lithium magnesium iridium hydride (LiMgIrH6) (space group P-43m) | DFT-r2SCAN | Vzz at the Ir nucleus: -1.20 ×10²¹ V/m² | (Vxx − Vyy)/Vzz at the Ir site: 0.00 | Ir quadrupolar coupling constant CQ (absolute value): 23.7 MHz | highest pure quadrupole resonance frequency of iridium: 11.8 MHz
Nb7Au (space group P4/mmm) | DFT-r2SCAN | Vzz at the Au nucleus: 17.9 ×10²¹ V/m² | (Vxx − Vyy)/Vzz at the Au site: 0.00 | Au quadrupolar coupling constant CQ (absolute value): 237 MHz | highest pure quadrupole resonance frequency of gold: 119 MHz
Pt2ZnAl2 (space group P4/mbm) | DFT-r2SCAN | Vzz at the Pt nucleus: 9.66 ×10²¹ V/m² | (Vxx − Vyy)/Vzz at the Pt site: 0.96
Ba8IrAu2Zn intermetallic (space group P2/m) | DFT-r2SCAN | Vzz at the Ir nucleus: -2.67 ×10²¹ V/m² | (Vxx − Vyy)/Vzz at the Ir site: 0.78 | Ir quadrupolar coupling constant CQ (absolute value): 52.6 MHz | highest pure quadrupole resonance frequency of iridium: 28.9 MHz | Vzz at the Au nucleus: 3.83 ×10²¹ V/m² | (Vxx − Vyy)/Vzz at the Au site: 0.22
thallium silver osmium chloride (TlAg2OsCl8) (space group P-1) | r²SCAN+rVV10 | Vzz at the Tl nucleus: -8.41 ×10²¹ V/m² | Vzz at the Os nucleus: 6.00 ×10²¹ V/m² | (Vxx − Vyy)/Vzz at the Os site: 0.58
AuZn2Sn4 intermetallic (space group R-3m) | DFT-r2SCAN | Vzz at the Au nucleus: 0.41 ×10²¹ V/m² | (Vxx − Vyy)/Vzz at the Au site: 0.00 | Au quadrupolar coupling constant CQ (absolute value): 5.46 MHz | highest pure quadrupole resonance frequency of gold: 2.73 MHz
calcium iron chloride (CaFeCl6) (space group C2/c) | r²SCAN+U+rVV10 | Vzz at the Ca nucleus: 1.75 ×10²¹ V/m² | (Vxx − Vyy)/Vzz at the Ca site: 0.62 | Ca quadrupolar coupling constant CQ (absolute value): 1.73 MHz | highest pure quadrupole resonance frequency of calcium: 0.356 MHz | Vzz at the Fe nucleus: -4.43 ×10²¹ V/m² | (Vxx − Vyy)/Vzz at the Fe site: 0.26
Rh3PtSn intermetallic (space group P-1) | DFT-r2SCAN | Vzz at the Pt nucleus: 4.94 ×10²¹ V/m² | (Vxx − Vyy)/Vzz at the Pt site: 0.64
Ba2Rh2Ga intermetallic (space group R-3m) | r²SCAN+rVV10 | Vzz at the Ba nucleus: -3.11 ×10²¹ V/m² | (Vxx − Vyy)/Vzz at the Ba site: 0.00 | Ba quadrupolar coupling constant CQ (absolute value): 17.8 MHz | highest pure quadrupole resonance frequency of barium: 8.89 MHz | Vzz at the Rh nucleus: 11.5 ×10²¹ V/m² | (Vxx − Vyy)/Vzz at the Rh site: 0.00
lanthanum manganese iridium silicide (La2Mn3IrSi4) (space group P-4m2) | DFT-r2SCAN | Vzz at the Ir nucleus: -3.97 ×10²¹ V/m² | (Vxx − Vyy)/Vzz at the Ir site: 0.00
lanthanum magnesium gold germanide (LaMgAuGe2) (space group I-4m2) | DFT-r2SCAN | Vzz at the Au nucleus: -3.68 ×10²¹ V/m² | (Vxx − Vyy)/Vzz at the Au site: 0.00 | Au quadrupolar coupling constant CQ (absolute value): 48.7 MHz | highest pure quadrupole resonance frequency of gold: 24.3 MHz
Ba8PtAg2In intermetallic (space group P2/m) | DFT-r2SCAN | Vzz at the Pt nucleus: -10.0 ×10²¹ V/m² | (Vxx − Vyy)/Vzz at the Pt site: 0.37